Computed values

orthorhombic ordered CaCd0.5Zn0.5O2 [Pmm2, orthorhombic] | PBEsol | harmonic mean of the directional hole effective masses 1.054 m_e
orthorhombic Cl4Li2Mn [Fmmm, orthorhombic], -1.5% equibiaxial strain in (001) | PBE | magnetization M 0.0 Bohr magnetons per atom
BiAlO3 [R3m], +1.5% biaxial strain in the (0001) plane | GLLB-SC | harmonic mean of the directional hole effective masses 1.749 m_e
Ru2RhAl3 [P-3m1] | PBE | c-axis resistivity–mean free path product 10.03 10⁻¹⁶ Ω m²
cadmium telluride, +1.2% strain applied along the [110] axis | PBE0 | theoretical direct gap Eg,dir 1.921 eV [measured: unstrained CdTe (F-43m): band gap 1.45 eV (298 K)]
fcc chromium dihydride | PBEsol (remark: not the ground state) | density of states N(E) averaged over approximately EF ± 0.2 eV 0.597 states/eV per atom | ⟨vF⟩ 3.249 10⁵ m/s | degree of spin polarisation around EF 17.12 % | highest spin moment of any atom 0.819 μB
Li6BiSbO8 [P2] | MACE-MPA-0 (machine-learned potential) | Voigt–Reuss–Hill shear modulus 48.43 GPa | Hill-averaged Young's modulus 121.8 GPa | ν_VRH 0.258 | polycrystalline longitudinal sound velocity 5.426 km/s | transverse elastic wave velocity in the polycrystal 3.099 km/s | θD from the mean sound velocity 471.3 K
monoclinic MoSi6TaTi [P2, monoclinic] | SevenNet-l3i5 (machine-learned potential) | enthalpy of formation -0.5 eV atom⁻¹
Sr2ZrTiO6 [P4mm] | PBEsol | relative total energy (P4/mmm phase taken as zero) 1.10 meV/atom
Heusler GeMnRh2 [Fm-3m, cubic] | r2SCAN | magnetization M 1.3 Bohr magnetons per atom [measured: saturation moment per atom 1.07 μB (L21, spontaneous magnetisation at 4.2 or 5 K)]
NiAs-type palladium antimonide, ε_biax = +4.5% in the (10-10) plane, all other strains zero | PBE (remark: without LO-TO splitting) | highest phonon wavenumber at q = 0 (without LO–TO splitting) 137 cm^-1
trigonal BrPSn [P3m1, trigonal], at 1 GPa | r²SCAN+rVV10 | frequency of the lowest Γ-point optical mode (negative values denote imaginary frequencies) 26.24 cm^-1